Computed values

At the DFT-PBEsol level, rhombohedral ZnSiN2 in R-3m (+0.5% [0001] uniaxial strain) shows a volume of 8.6 Å³/atom.
At the PET-OMat-S (machine-learned potential) level, orthorhombic CsK2I2Br in Immm shows a volume of 47.8 Å³/atom.
According to optB88-vdW, In2Ga4N4SbAs in C2 (remark: doubtful: it includes the strain energy of another functional's geometry) has an energy relative to the composition-weighted average of InGa2N2As and InGa2N2Sb in their Imm2 forms of 1.611 meV per atom.
At the hybrid DFT (HSE06) level, trigonal HgTe in P3_221 (+2% (11-20) biaxial strain) shows an out-of-plane strain ε_⊥ for the (11-20) orientation of -0.120 %.